Calculated properties

Within vdW-DF-cx, a Br dopant on a Se site (BrSe) in a sheet of Ge$_{2}$SeTe (under +0.75% of biaxial strain in its plane, 25% Br) is found to have a calculated largest gap near E$_{F}$ of 0.452 eV and a calculated energy separation between the highest filled and lowest empty states of 0.000 eV.

A Ga dopant on a B site (GaB) (site 6 of 6) in monoclinic B$_{6}$As$_{5}$Sb (Pm) (1 in 24) was studied in MS0, where its calculated largest gap near E$_{F}$ equals 1.322 eV and its calculated energy separation between the highest filled and lowest empty states equals 1.322 eV.